Simulation summary

vdW-DF2 run on rhombohedral BeZn4Te5 [No. 160], Ga substituting for Zn (site 3 of 4), 1-in-16 replacement (remark: doubtful: the moment doesn't fit the electron count, so bands are partly filled on this k-mesh) finished: total spin moment m_s of the cell = 0.574 μB, maximum site-projected spin moment = 0.118 μB
DFT-PBEsol run on Li2MnF5 [P-1], Cl substituting for F (next to 2 Li and 2 Mn), 1 in 20 finished: total spin moment m_s of the cell = 0.000 μB, maximum site-projected spin moment = 3.282 μB
MS0 run on scheelite-type scandium vanadate, Se substituting for vanadium, 1-in-8 replacement finished: total spin moment m_s of the cell = 0.999 μB, maximum site-projected spin moment = 0.934 μB
optB86b-vdW run on triclinic K2WO3S [No. 2], Ta substituting for W, 1-in-4 replacement finished: total spin moment m_s of the cell = 1 μB, maximum site-projected spin moment = 0.325 μB
DFT (LDA) run on cubic cesium strontium fluoride [No. 221], Sc substituting for Sr, 1-in-8 replacement (remark: doubtful: the moment doesn't fit the electron count, so bands are partly filled on this k-mesh) finished: total spin moment m_s of the cell = 0.726 μB, maximum site-projected spin moment = 0.502 μB
BEEF-vdW run on rhombohedral NaBe4As3 [No. 166], neutral vacant As site (4-fold site), calculated in a cell of 32 atoms finished: total spin moment m_s of the cell = 0.998 μB, maximum site-projected spin moment = 0.163 μB
r2SCAN+D3(BJ) run on Sc3Ga3Al2N8 [Cmm2], neutral Ga vacancy (site 2 of 2), 32-atom cell finished: total spin moment m_s of the cell = 1 μB, maximum site-projected spin moment = 0.675 μB
DFT-PBEsol run on trigonal Ba3In2WO9 [No. 164], neutral vacant Ba site (site 1 of 2), calculated in a cell of 45 atoms finished: total spin moment m_s of the cell = 2 μB, maximum site-projected spin moment = 0.271 μB
DFT (r2SCAN) run on monoclinic Sr2MgPoO6 [No. 12], neutral vacant Sr site, calculated in a cell of 30 atoms finished: total spin moment m_s of the cell = 2 μB, maximum site-projected spin moment = 0.283 μB
r2SCAN+D3(BJ) run on monoclinic Cd2InAl3O8 [No. 8], Au substituting for Cd (site 2 of 2), 1-in-4 replacement finished: total spin moment m_s of the cell = 1 μB, maximum site-projected spin moment = 0.315 μB
DFT (r2SCAN) run on 2H-YCuO2, Re substituting for Y, 1-in-8 replacement finished: total spin moment m_s of the cell = 2 μB, maximum site-projected spin moment = 1.649 μB
EV93 run on rhombohedral LiLa2FeO6 [No. 148], Cr substituting for Fe, 1-in-4 replacement (remark: not the ground state) finished: total spin moment m_s of the cell = 9.97 μB, maximum site-projected spin moment = 2.390 μB